Computed values

Sc2MnFeCGe2 (Cm), (010) surface, 3.7 Å film | DFT-PBEsol | surface energy 2.1 J/m2